DFT results

* BaO12Sr3Ti4 (Pmm2, No. 25): HSE06 energy of formation -3.26 eV per atom
* Ni2Pb (P63/mmc, No. 194): r²SCAN energy of formation 0.28 eV per atom
* Ni2Ta3 (I4/mmm, No. 139): r²SCAN energy of formation -0.16 eV per atom
* Al2SiSe (I-42d): r²SCAN energy of formation -0.37 eV per atom